Computed values

Li/Ti co-doped rocksalt GaN with 4.17% Li and 8.33% Ti on the cation sites, stress-free, Ga42Ti4Li2N48 SQS supercell, one configuration; r2SCAN+rVV10 (remark: this method missed its lab check); energy referenced to the wurtzite polymorph 693.1 meV per formula unit
layered hexagonal (held flat) ZnO with S on 8.33% of the anion sites, stress-free, Zn48O44S4 cell; LDA (remark: not checked against measurements); energy referenced to the wurtzite polymorph 162.5 meV per formula unit
rock salt ZnO with Mn on 8.33% of the cation sites, stress-free, one quasi-random Zn44Mn4O48 cell; LDA (remark: the same calculation in r2SCAN+rVV10 missed its lab check; a structure has almost no gap, so the k-mesh may be too coarse); energy referenced to the wurtzite polymorph 202.6 meV per formula unit
zinc blende AlN with Li on 8.33% of the cation sites and Hf on 16.7% of the cation sites, stress-free, one quasi-random Al36Hf8Li4N48 cell; PBEsol (remark: not checked against measurements); energy referenced to the wurtzite polymorph 117.7 meV per formula unit
(Mg, V) co-doped layered hexagonal AlN with 25% Mg and 12.5% V on the cation sites, layers held flat, stress-free, Al30Mg12V6N48 SQS supercell, one configuration; r2SCAN+rVV10 (remark: not checked against measurements); energy referenced to the wurtzite polymorph 65.8 meV per formula unit
ZnS:Cd (8.33 cat%), layered hexagonal structure with the layers fixed flat, stress-free, Zn44Cd4S48 SQS supercell, one configuration; PBEsol (remark: not checked against measurements); energy referenced to the wurtzite polymorph 327.2 meV per formula unit
zincblende Al0.75Sc0.25N with 8.33% of the cations replaced by Be and 8.33% of the anions by O, stress-free, Al32Sc12Be4N44O4 SQS supercell, one configuration; PBEsol (remark: not checked against measurements); energy referenced to the wurtzite polymorph 89.6 meV per formula unit
Li/Y co-doped rocksalt ZnO with 8.33% Li and 8.33% Y on the cation sites, stress-free, Zn40Li4Y4O48 SQS supercell, one configuration; LDA (remark: the same calculation in r2SCAN+rVV10 missed its lab check); energy referenced to the wurtzite polymorph 103.7 meV per formula unit
Mg/Mo co-doped rocksalt GaN with 12.5% Mg and 4.17% Mo on the cation sites, stress-free, Ga40Mg6Mo2N48 SQS supercell, one configuration; PBEsol (remark: the same calculation in r2SCAN+rVV10 missed its lab check); energy referenced to the wurtzite polymorph 594.7 meV per formula unit
strontium and zirconium co-doped zinc blende AlN, 4.17 at.% Sr and 4.17 at.% Zr on the cation sublattice, stress-free, Al44Sr2Zr2N48 SQS supercell, one configuration; r2SCAN (remark: not checked against measurements); energy referenced to the wurtzite polymorph 74.4 meV per formula unit
layered hexagonal (held flat) AlN with Be on 8.33% of the cation sites and Ti on 8.33% of the cation sites, stress-free, one quasi-random Al40Be4Ti4N48 cell; PBEsol (remark: not checked against measurements); energy referenced to the wurtzite polymorph 127.6 meV per formula unit
vacancy-compensated Ge-doped rocksalt ZnO (Ge on 2.08% and vacancies on 2.08% of all cation sites), stress-free, Zn46GeO48 SQS supercell, one configuration; PBEsol (remark: the same calculation in r2SCAN+rVV10 missed its lab check); energy referenced to the wurtzite polymorph 181.6 meV per formula unit